Simulation summary

According to LAK on r2SCAN+rVV10 geometries, As_Se-substituted γ-InSe (R3m) at an As fraction of 3.12% on the Se site, 5.3×10²⁰ cm⁻³ (bulk layered crystal, periodic neutral dopants, site beside 3 In (lower half of its layer, along z), undoped r2SCAN+rVV10 lattice, site symmetry 3m, no SOC) (remark: the same calculation in HSE06 missed its lab check; another form is close in energy, and other methods may prefer it) has a rise of the absorption edge (undoped host with as many holes in rigid bands) of 0.598 eV, an optical effective mass (undoped host with as many holes in rigid bands) of 0.560 m_e and a unscreened plasma energy (undoped host with as many holes in rigid bands) of 1.14 eV.
At the LAK on r2SCAN geometries level, InGaZnO4 (R3m) with Zr on 4% of the Zn sites (4.9×10²⁰ cm⁻³) (crystal with Ga and Zn in separate layers, periodic array of neutral dopants, at the undoped r2SCAN lattice, no spin-orbit coupling) (remark: the same calculation in HSE06 missed its lab check) shows a rise of the absorption edge (undoped host with as many electrons in rigid bands) of 1.119 eV, an optical effective mass (undoped host with as many electrons in rigid bands) of 0.417 m_e and a unscreened plasma energy (undoped host with as many electrons in rigid bands) of 1.80 eV.
According to LAK on r2SCAN geometries, ZnSe (F-43m) with Li on 1.56% of the Zn sites (3.4×10²⁰ cm⁻³) (periodic array of neutral dopants, at the undoped r2SCAN lattice, no spin-orbit coupling) (remark: the same calculation in HSE06 missed its lab check) has a rise of the absorption edge (undoped host with as many holes in rigid bands) of 0.178 eV, an optical effective mass (undoped host with as many holes in rigid bands) of 0.702 m_e and a unscreened plasma energy (undoped host with as many holes in rigid bands) of 0.821 eV.
At the LAK on r2SCAN geometries level, GaSb (F-43m) with Sn replacing 3.12% of the Ga atoms (5.5×10²⁰ cm⁻³) (without spin-orbit coupling, r2SCAN+rVV10 cell size and shape kept as before doping, periodically spaced neutral dopants) (remark: the same calculation in HSE06 missed its lab check; the sampled k-points may miss some valleys) shows a rise of the absorption edge (undoped host with as many electrons in jellium) of 0.494 eV, an optical effective mass (undoped host with as many electrons in jellium) of 0.178 m_e and a unscreened plasma energy (undoped host with as many electrons in jellium) of 2.06 eV.
At the r²SCAN level, cubic ZnS (F-43m) with Cl on 6.25% of the S sites (1.6×10²¹ cm⁻³) (periodic array of neutral dopants, at the undoped r2SCAN lattice, no spin-orbit coupling) (remark: the same calculation in HSE06 missed its lab check) shows a rise of the absorption edge (undoped host with as many electrons in rigid bands) of 1.323 eV, an optical effective mass (undoped host with as many electrons in rigid bands) of 0.505 m_e and a unscreened plasma energy (undoped host with as many electrons in rigid bands) of 2.09 eV.
According to LAK on r2SCAN geometries, GaSb (F-43m) at 6.25% Sn occupancy of the Ga site (1.1×10²¹ Sn atoms per cm³) (without spin-orbit coupling, r2SCAN+rVV10 cell size and shape kept as before doping, periodically spaced neutral dopants) (remark: the same calculation in HSE06 missed its lab check; the sampled k-points may miss some valleys) has a rise of the absorption edge (undoped host with as many electrons in jellium) of 0.605 eV, an optical effective mass (undoped host with as many electrons in jellium) of 0.211 m_e and a unscreened plasma energy (undoped host with as many electrons in jellium) of 2.68 eV.
At the TASK on r2SCAN geometries level, ZnTe (F-43m) with Cl replacing 1.56% of the Te atoms (2.8×10²⁰ cm⁻³) (without spin-orbit coupling, r2SCAN+rVV10 cell size and shape kept as before doping, periodically spaced neutral dopants) (remark: the same calculation in HSE06 missed its lab check; the sampled k-points may miss some valleys) shows a rise of the absorption edge (undoped host with as many electrons in jellium) of 0.426 eV, an optical effective mass (undoped host with as many electrons in jellium) of 0.250 m_e and a unscreened plasma energy (undoped host with as many electrons in jellium) of 1.24 eV.
According to TASK on r2SCAN geometries, substitutionally Al-doped w-CdSe (P6₃mc), Al_Cd at 2.78% site fraction of the Cd sublattice, 4.9×10²⁰ cm⁻³ (without spin-orbit coupling, r2SCAN+rVV10 cell size and shape kept as before doping, periodically spaced neutral dopants) (remark: the same calculation in HSE06 missed its lab check) has a rise of the absorption edge (undoped host with as many electrons in rigid bands) of 1.101 eV, an optical effective mass (undoped host with as many electrons in rigid bands) of 0.341 m_e and a unscreened plasma energy (undoped host with as many electrons in rigid bands) of 1.41 eV.